First-principles data

[B3LYP-D4/C-PCM with 12 explicit outer waters] [Cu(C4H4O5)(H2O)5] (solvent: water), octahedral, doublet, ligand bound by 1 carboxyl O, protonated at alcohol O; ligand, in any protonation state: L-malate: average bond distance between Cu and the carboxyl O of the ligand = 1.961 Å, average Cu–OH₂ bond length = 2.204 Å, nHB donated to outer-shell waters = 7, number of H-bonds accepted from outer-shell waters = 8
[r2SCAN+rVV10] one Mo atom on free-standing single-layer trigonal-prismatic (1H) MoS2 with one top-face S vacancy, at 4% biaxial tensile strain, where it lands from below: Bader effective charge of Mo, positive for electron loss = 0.67 e, Hirshfeld magnetic moment of Mo = 0.00 μB, net spin magnetization = 0 μB, shortest Mo–S distance d_min = 2.40 Å, d_min(Mo-Mo) = 2.43 Å
[B2GP-PLYP-D3(BJ)//ωB97X-D3(BJ)] gaseous RuOF2, name: difluorooxoruthenium (remark: not checked against measurements; spin-contaminated): vertical ionization energy = 11.14 eV, vertical first electron affinity = 1.88 eV, adiabatic EA = 2.37 eV, vertical photodetachment energy of the anion = 2.63 eV
[DFT-r2SCAN] polar orthorhombic HfO2 (space group 29) with cation-site Al at 6.25% and compensating O vacancies on 1.56% of the O sublattice, clamped to the polar phase's (111) plane at +3% biaxial strain, in its own lowest orientation, one quasi-random Hf30Al2O63 cell (remark: not checked against measurements; the best-oriented polar phase is strongly distorted): total energy minus that of the monoclinic film = 50.1 meV per formula unit
[r2SCAN + Landauer transport] interstitial boron impurity at the (110) twin plane of NiSi (MnP prototype), 1.47 solute atoms per nm² (remark: this method missed its lab check on pure metals' clean boundaries; may not be converged): change in specific resistance relative to the clean grain boundary = 0.050 fΩ m², ASR (area-specific resistance) = 1.22 fΩ m², mean electron reflectance = 42.5 %, ballistic Landauer conductance per unit area = 0.3481 ×10¹⁵ S/m²
[HSE06 (partly with r2SCAN force constants) + T-matrix and Boltzmann transport] wurtzite gallium(III) nitride in P63mc, substitutional ruthenium impurity at the gallium site (Ru_Ga), charge +1, no free-carrier scattering, 1e20 defects/cm³, averaged over directions (remark: the same calculation in r2SCAN missed its lab check on dopants that give free carriers; the defect's scattering is probably a little low; from a small supercell, whose images affect the defect strongly): lattice thermal conductivity at 300 K with a boundary scattering length of 20 nm = 17.6 W/m·K, lattice thermal conductivity at 300 K with a boundary scattering length of 100 nm = 40.3 W/m·K, lattice thermal conductivity at 300 K with a boundary scattering length of 1000 nm = 81.6 W/m·K
[r2SCAN+rVV10] the 180° domain wall on (10-10) in wurtzite Al0.926Sc0.037B0.037N, the zigzag inversion boundary IDB*, one random arrangement of 216 sites: average bond length of Al in the domain interior = 1.890 Å, average bond length of Sc in the domain interior = 2.045 Å, average bond length of B in the domain interior = 1.673 Å, avg. Al bond length, DW region = 1.884 Å, avg. Sc bond length, DW region = 2.049 Å, avg. B bond length, DW region = 1.666 Å
[HSE06 on r2SCAN geometries] Cu atom inserted into amorphous La2Hf2O7, mean over cells' lowest sites (remark: not checked against measurements; a learned potential made the glass): transition level ε(2+/+) measured from the VBM = 1.90 eV, transition level ε(+/-) measured from the VBM = 3.80 eV
[DFT-HSE06] θ-aluminum oxide in C2/m, substitutional magnesium impurity at the aluminum site (Mg_Al), in its lowest form at each charge (remark: not checked against measurements): transition level ε(+/0) measured from the VBM = 0.18 eV, pressure coefficient of the (+1/0) charge transition level with respect to the valence band edge = -8 meV/GPa, d[EC − ε(+1/0)]/dP = 54 meV/GPa
[DFT-r2SCAN] low-density non-crystalline InGaZnO4 (mass density 5.24 g/cm³), In atom (with a share of the trapped electrons; neighbours O at 2.13, 2.15 and 2.17 Å; nearest metal Zn at 2.71 Å; 2.02 Å from the defect) at an O vacancy holding one H (charge -1; as H on metal; the missing O was bonded to 2 In, 1 Ga and 1 Zn; nearest metals Zn at 1.8 Å, Ga at 1.9 Å, In at 2.0 Å, In at 2.6 Å and In at 3.8 Å) (remark: a learned potential made the glass; it may ionize in a larger cell; metals trap two of the electrons, and in HSE06 such forms are almost never as stable as charge +1): gain ΔNs in sphere-integrated s-state occupation, referenced to the same atom in the defect-free system = 0.17
[DFT-r2SCAN] vacant O site near the interface of SiO2 on Si3N4, 5.1 Å into the amorphous SiO2 from interface 1, at a site bonded to 2 Si, Fermi level at the VBM of amorphous Si3N4, against O2 molecules (remark: one site in one model; includes a wider rearrangement of the stack; not converged with the cell's size; not checked against measurements): defect formation energy E_f for q = +2 = 4.76 eV
[RPBE//rev-vdW-DF2] CH3CH(CH3)NC(CH3)NC(CH3)2O on Cu(111) (remark: the same calculation in rev-vdW-DF2 missed its lab check): formation energy referenced to gas-phase CH4, NH3, H2O and H2 = 10.58 eV